We ran PBEsol on Ca2ZnCdSi2 (space group C2/m) and found that its incompressibility is 54 GPa.